Task: estimate the RPBE//rev-vdW-DF2 result for the reaction CoCl2* + H* → CoCl* + HCl* on Co/Si-terminated CoSi(100) precovered with 15.4 H per nm² (1.17 nm² cell) (remark: no saddle, and the path may rise further).
Answer: barrier along the proposed path, relative to the separately adsorbed reactants 1.06 eV